Simulation summary

YTl2BiSe3S (Pm) / LDA (remark: doubtful: it includes the strain energy of another functional's geometry) / energy of mixing from YTl2BiS4 and YTl2BiSe4 in the P2/m structure: -1.217 meV/atom
YTl₂BiSe₂S₂ (P2/m) / HSE06 (remark: doubtful: it includes the strain energy of another functional's geometry) / energy of mixing from YTl2BiS4 and YTl2BiSe4 in the P2/m structure: -1.904 meV/atom